DFT results

GGA-PBEsol run on Sc4AlGaN6 [C2/m], +2.4% biaxial strain in the (001) plane finished: average volume per atom = 10.9 Å3/atom